DFT-r2SCAN gives L21 Co₂TiGa an atomisation energy per atom of 4.75 eV per atom.
DFT-r2SCAN gives half-Heusler TiCoSn an atomisation energy per atom of 4.47 eV per atom.
AFQMC predicts that mercurous fluoride (HgF) (#139) (cell and ions relaxed in r2SCAN+rVV10) has an atomisation energy per atom of 2.00 eV per atom.
DFT-r2SCAN predicts that xenotime yttrium phosphate (#141) has an atomisation energy per atom of 6.43 eV per atom.
As measured, MnS (Fm-3m) has a cohesive energy of 4.03 eV per atom. r2SCAN+rVV10 predicts that α-MnS (Fm-3m) has an atomisation energy per atom of 4.36 eV per atom.
In the lab, GeO2 (P3121) shows a cohesive energy of 4.9094 eV per atom (hexagonal, 0 K). diffusion Monte Carlo predicts that alpha-quartz germania (#152) (single point on the r2SCAN geometry) has an atomisation energy per atom of 5.07 eV per atom.
AFQMC predicts that strontium peroxide (SrO₂) (#139) (single point on the r2SCAN geometry) has an atomisation energy per atom of 4.50 eV per atom.
DFT-r2SCAN predicts that double perovskite Ba2MgWO6 (Fm-3m) has an atomisation energy per atom of 6.08 eV per atom.
r2SCAN+rVV10 predicts that YTe3 (Cmcm) has an atomisation energy per atom of 4.05 eV per atom.
DFT-r2SCAN gives Ni2MnGa (Fm-3m) an atomisation energy per atom of 4.22 eV per atom.
As measured, HfO2 (P21/c) has a cohesive energy of 7.6959 eV per atom (monoclinic, 0 K). DFT-r2SCAN gives baddeleyite-type hafnia an atomisation energy per atom of 7.82 eV per atom.
r2SCAN+rVV10 predicts that tetragonal spinel lithium zinc niobate has an atomisation energy per atom of 5.57 eV per atom.
Measurements on Sr (Fm-3m) find a cohesive energy of 1.7 eV per atom (fcc). DFT-r2SCAN gives alpha-strontium an atomisation energy per atom of 1.78 eV per atom.
DFT-r2SCAN predicts that orthorhombic palladium disulfide has an atomisation energy per atom of 3.68 eV per atom.
AFQMC predicts that tetragonal barium molybdate (single point on the r2SCAN geometry) has an atomisation energy per atom of 5.91 eV per atom.
r2SCAN+rVV10 predicts that spinel CdFe2O4 (Fd-3m) has an atomisation energy per atom of 4.78 eV per atom.
Measurements on Ni3S2 (R32) find a cohesive energy of 4.3 eV per atom. DFT-r2SCAN gives heazlewoodite (trinickel disulfide) an atomisation energy per atom of 4.41 eV per atom.
DFT-r2SCAN predicts that long-period superstructure epsilon-Cu₃Sn has an atomisation energy per atom of 3.71 eV per atom.
DFT-r2SCAN gives Hf₃Ge₂ (#127) an atomisation energy per atom of 6.13 eV per atom.
r2SCAN+rVV10 gives lanthanum oxytelluride (La₂O₂Te) (#139) an atomisation energy per atom of 6.67 eV per atom.
In experiments on CoF2 (P42/mnm), the cohesive energy is 4.37 eV per atom (heats of formation). DFT-r2SCAN predicts that cobalt fluoride (CoF₂) (#136) has an atomisation energy per atom of 4.39 eV per atom.
DFT-r2SCAN gives Zn₂PN₃ (#36) an atomisation energy per atom of 4.00 eV per atom.
Experimentally, Na2O (Fm-3m) has a cohesive energy of 210.3 kcal/mol, or 3.04 eV per atom (experimental atomization energy per formula unit). diffusion Monte Carlo gives antifluorite sodium oxide (single point on the r2SCAN geometry) an atomisation energy per atom of 3.02 eV per atom.
r2SCAN+rVV10 gives CaC2-type strontium carbide an atomisation energy per atom of 5.93 eV per atom.